Calculated properties

rev-vdW-DF2//r²SCAN+rVV10 run on adsorbate-free AlN(10-10), reaction Si2H6(g) → SiH3* + SiH3* (dissociative adsorption; SiH3 goes to the N atom and SiH3 to the Al atom) at two top atoms that face each other across a trough (bare Al and bare N), 1.23 nm² supercell (remark: not checked against measurements; other bonds change too; the product isn't quite the equation's) finished: reaction energy (from the separated reactants to the product) = -2.01 eV
optB88-vdW//rev-vdW-DF2 run on CH3CHI adsorbed on the Ir(111) surface precovered with 2.9 × 10^14 PF3/cm², surface cell area 1.03 nm² (remark: the same calculation in rev-vdW-DF2 missed its lab check on clean surfaces; an adsorbed state may be short-lived) finished: formation energy (against CH4(g), HI(g) and H2(g)) = 0.60 eV
r²SCAN run on a-InGaZnO (In:Ga:Zn = 2:1:3), O atom (bonded to 2 In and 2 Zn; 3.69 Å from the defect) at interstitial H (charge -1; as a hydroxyl; nearest metals Zn at 2.1 Å, Zn at 2.3 Å, Zn at 2.4 Å, In at 2.5 Å and In at 2.7 Å) (remark: such values missed their lab check; a learned potential made the glass; the structure isn't a minimum in HSE06; metals trap two of the electrons, and in HSE06 such forms are almost never as stable as charge +1; includes a lasting rearrangement of the glass) finished: quadrupole coupling C_Q of ¹⁷O = 3.62 MHz, field-gradient asymmetry η = 0.89
r²SCAN+rVV10 run on Ce-doped tetragonal HfO2 (P42/nmc) with 12.5% of the cation sites substituted, epitaxially strained to the (001) plane of the polar phase at -2% biaxial strain, in its own lowest-energy orientation, single Hf28Ce4O64 SQS (remark: not checked against measurements; the tetragonal cell is distorted, and is tetragonal only on average) finished: shortest edge of the pseudocubic cell = 4.971 Å, middle edge of the pseudocubic cell = 5.167 Å, longest edge of the pseudocubic cell = 5.268 Å
rev-vdW-DF2 run on monolayer InTe isostructural with GaSe, on a monolayer of polar Ga2Se3 isostructural with α-In2Se3, √3×√3 on 2×2 cells, rotated by 30°, the polar layer strained to fit, the polar layer's dipole away from GaSe-type InTe, which lies on its sixfold side (remark: not checked against measurements) finished: valence band offset (GaSe-type InTe's edge minus the polar layer's) = 0.359 eV, valence band edge of GaSe-type InTe relative to the vacuum below the polar layer = -4.569 eV
harmonic transition-state theory on r²SCAN+rVV10//rev-vdW-DF2 run on Al(C2H5)3 + Ti(CH3)Cl3 → Al(C2H5)3Cl + Ti(CH3)Cl2 reaction with all species adsorbed on Al-terminated Al3Ti(110) (remark: the same calculation in rev-vdW-DF2 missed its lab check on barriers; may include the slab's own magnetism; the path's real top is probably higher; only an estimate, as no saddle converged; a reactant or product has no intact minimum) finished: log10 of the backward rate constant in s⁻¹ (300 °C, per site at unit coverages) = 5.2
optB86b-vdW on r²SCAN geometries run on Nb2N (space group P-31m), dissolved Mg, rich limits set by the pure elements or spontaneous vacancies, ignoring other compounds (remark: the same calculation in r2SCAN missed its lab check) finished: equilibrium activation energy of diffusion by Nb vacancies, from its most stable site (Nb-rich) = 6.23 eV, equilibrium activation energy of diffusion by Nb vacancies, from its most stable site (N-rich) = 4.65 eV
r²SCAN run on cubic yttrium oxide, Al-for-Y substitution next to a Hf-for-Y substitution (Al_Y–Hf_Y), charge 0, C1 symmetry, local vibrational mode: the 2nd highest of 2 found about its light atoms, mainly a stretch of O-Al (remark: its lab check passed, but had no case like this) finished: harmonic wavenumber = 668 cm-1, harmonic wavenumber (¹⁸O in place of ¹⁶O at an O 1.81 Å from the defect's Al) = 649 cm-1
rev-vdW-DF2 run on α-cristobalite SiO2(101) with 4.9 single silanols per nm², band of the bend of OH bonded to two Hf (the lower in wavenumber of 2 such; one mode per cell) at the reacting site after the step Hf-O-H* + Hf(NMe2)4 → Hf-O-Hf(NMe2)3* + HNMe2 (earlier: HfCl4 binds at O-H and loses Cl as HCl, then H2O replaces the grafted group's Cl with OH, releasing HCl (three times)), 1.6 nm² cell (remark: such values missed their lab check in r2SCAN+rVV10; the product may have lower forms) finished: harmonic wavenumber = 451 cm-1
HSE run on an In vacancy near the interface of pseudomorphic In0.5Ga0.5As on InP(001), 2.2 Å into the In0.5Ga0.5As from interface 1, at a site bonded to 4 As (remark: one site in one model; one charge is only metastable; the defect moves or rebonds away from this site; this method missed its lab check) finished: transition level above valence band of In0.5Ga0.5As (+3/+1) = -0.13 eV, transition level below conduction band of In0.5Ga0.5As (+3/+1) = 0.64 eV, transition level above valence band of InP (+3/+1) = 0.33 eV, transition level below conduction band of InP (+3/+1) = 0.99 eV, transition level above valence band of In0.5Ga0.5As (+2/+1) = -0.40 eV, transition level below conduction band of In0.5Ga0.5As (+2/+1) = 0.92 eV
LAK ΔSCF on r²SCAN geometries run on amorphous In-Ga oxide (In:Ga = 1:2), In atom (with a share of the trapped electrons; neighbours O at 2.10, 2.10 and 2.14 Å; nearest metal Ga at 2.54 Å; 4.96 Å from the defect) at interstitial H (charge -1; as a hydroxyl; nearest metals Ga at 2.4 Å, Ga at 2.4 Å, Ga at 2.5 Å, In at 2.6 Å and Ga at 3.1 Å) (remark: not checked against measurements; a learned potential made the glass; metals trap two of the electrons, and in HSE06 such forms are almost never as stable as charge +1; includes a lasting rearrangement of the glass; without the cell's charged background, about 0.2 eV higher per unit of positive charge) finished: core-level In 3d binding-energy shift (relative to its element's mean in the defect-free film) = -0.39 eV
LAK on r²SCAN geometries run on amorphous Ga-Zn mixed oxide with a molar Ga-to-Zn ratio of 1:2, O atom (bonded to 4 Zn; 3.31 Å from the defect) at an O vacancy holding one H (charge +1; as H on metal; the missing O was bonded to 1 Ga and 2 Zn; nearest metals Ga at 1.8 Å, Zn at 1.9 Å, Zn at 2.4 Å, Zn at 3.3 Å and Zn at 3.4 Å) (remark: such values missed their lab check; a learned potential made the glass) finished: quadrupole coupling C_Q of ¹⁷O = -1.71 MHz